Computed values

At the r²SCAN level, Ni9Sc2Sr (space group R-3m, #166) shows a bare plasma frequency ω_pl of 2.96 eV, an rms band velocity at the Fermi level of 2.46 ×10⁵ m/s, a resistivity–mean free path product (ρλ) of 15.3 ×10⁻¹⁶ Ω m², a plasma frequency along the direction where it is lowest of 2.40 eV, a largest intraband plasma frequency of 3.20 eV and a ρ_0λ along the best axis of 13.6 ×10⁻¹⁶ Ω m².

At the r2SCAN+rVV10 level, In2BiSe (space group I41/amd) shows a bare plasma frequency ω_pl of 5.06 eV, an rms band velocity at the Fermi level of 9.58 ×10⁵ m/s, a resistivity–mean free path product (ρλ) of 19.6 ×10⁻¹⁶ Ω m², a plasma frequency along the direction where it is lowest of 4.72 eV, a largest intraband plasma frequency of 5.22 eV and a ρ_0λ along the best axis of 18.0 ×10⁻¹⁶ Ω m².

According to r²SCAN, MnCo3 (space group P-6m2) has a bare plasma frequency ω_pl of 5.86 eV, an rms band velocity at the Fermi level of 4.35 ×10⁵ m/s, a resistivity–mean free path product (ρλ) of 9.17 ×10⁻¹⁶ Ω m², a plasma frequency along the direction where it is lowest of 5.58 eV, a largest intraband plasma frequency of 6.00 eV and a ρ_0λ along the best axis of 7.90 ×10⁻¹⁶ Ω m².

At the r²SCAN level, AlTi6Sb (space group Amm2, #38) shows a bare plasma frequency ω_pl of 1.45 eV, an rms band velocity at the Fermi level of 1.72 ×10⁵ m/s, a resistivity–mean free path product (ρλ) of 43.6 ×10⁻¹⁶ Ω m², a plasma frequency along the direction where it is lowest of 1.14 eV, a largest intraband plasma frequency of 1.61 eV and a ρ_0λ along the best axis of 37.4 ×10⁻¹⁶ Ω m².

At the r²SCAN level, Au3SiP7 (space group P21/m) shows a bare plasma frequency ω_pl of 0.46 eV, an rms band velocity at the Fermi level of 2.51 ×10⁵ m/s, a resistivity–mean free path product (ρλ) of 629 ×10⁻¹⁶ Ω m², a plasma frequency along the direction where it is lowest of 0.30 eV, a largest intraband plasma frequency of 0.54 eV and a ρ_0λ along the best axis of 478 ×10⁻¹⁶ Ω m².

At the r²SCAN level, Rh4Sc3Y (space group R-3m, #166) shows a bare plasma frequency ω_pl of 4.72 eV, an rms band velocity at the Fermi level of 6.88 ×10⁵ m/s, a resistivity–mean free path product (ρλ) of 15.7 ×10⁻¹⁶ Ω m², a plasma frequency along the direction where it is lowest of 4.72 eV, a largest intraband plasma frequency of 4.73 eV and a ρ_0λ along the best axis of 15.7 ×10⁻¹⁶ Ω m².

According to r²SCAN, AlRu2YC (space group Cmcm, #63) has a bare plasma frequency ω_pl of 3.53 eV, an rms band velocity at the Fermi level of 3.02 ×10⁵ m/s, a resistivity–mean free path product (ρλ) of 12.7 ×10⁻¹⁶ Ω m², a plasma frequency along the direction where it is lowest of 2.23 eV, a largest intraband plasma frequency of 4.27 eV and a ρ_0λ along the best axis of 8.52 ×10⁻¹⁶ Ω m².

According to r²SCAN, MgIrIn (space group P42/mmc) has a bare plasma frequency ω_pl of 6.16 eV, an rms band velocity at the Fermi level of 9.88 ×10⁵ m/s, a resistivity–mean free path product (ρλ) of 13.1 ×10⁻¹⁶ Ω m², a plasma frequency along the direction where it is lowest of 4.49 eV, a largest intraband plasma frequency of 6.84 eV and a ρ_0λ along the best axis of 10.8 ×10⁻¹⁶ Ω m².

According to r²SCAN, Ga4Mg (space group I4/mmm, #139) has a bare plasma frequency ω_pl of 7.04 eV, an rms band velocity at the Fermi level of 10.9 ×10⁵ m/s, a resistivity–mean free path product (ρλ) of 11.3 ×10⁻¹⁶ Ω m², a plasma frequency along the direction where it is lowest of 5.00 eV, a largest intraband plasma frequency of 7.86 eV and a ρ_0λ along the best axis of 9.25 ×10⁻¹⁶ Ω m².

At the r2SCAN+rVV10 level, Zr2Te3 (space group C2/m, #12) shows a bare plasma frequency ω_pl of 1.50 eV, an rms band velocity at the Fermi level of 2.28 ×10⁵ m/s, a resistivity–mean free path product (ρλ) of 54.3 ×10⁻¹⁶ Ω m², a plasma frequency along the direction where it is lowest of 1.12 eV, a largest intraband plasma frequency of 1.72 eV and a ρ_0λ along the best axis of 42.4 ×10⁻¹⁶ Ω m².

At the r²SCAN level, CaAuAl (space group Pnma) shows a bare plasma frequency ω_pl of 3.98 eV, an rms band velocity at the Fermi level of 6.23 ×10⁵ m/s, a resistivity–mean free path product (ρλ) of 20.6 ×10⁻¹⁶ Ω m², a plasma frequency along the direction where it is lowest of 3.32 eV, a largest intraband plasma frequency of 4.45 eV and a ρ_0λ along the best axis of 16.6 ×10⁻¹⁶ Ω m².

According to r²SCAN, Pd3NiTiZr2As4 (space group Pm, #6) has a bare plasma frequency ω_pl of 0.83 eV, an rms band velocity at the Fermi level of 1.86 ×10⁵ m/s, a resistivity–mean free path product (ρλ) of 143 ×10⁻¹⁶ Ω m², a plasma frequency along the direction where it is lowest of 0.52 eV, a largest intraband plasma frequency of 1.05 eV and a ρ_0λ along the best axis of 85.5 ×10⁻¹⁶ Ω m².